First-principles data

Q: What does r2SCAN-D4//ωB97X-D3(BJ) give for the gas-phase atomization of HfCl to Hf + Cl (remark: not checked against measurements; an atom's spin-orbit lowering may be too small)?
A: The BDE(0 K) is 5.12 eV.

Task: estimate the ωB97M-V//ωB97X-D3(BJ) result for the gas-phase dissociation GeEt3Cl → GeEt3 + Cl (remark: not checked against measurements).
Answer: BDE(0 K) 4.55 eV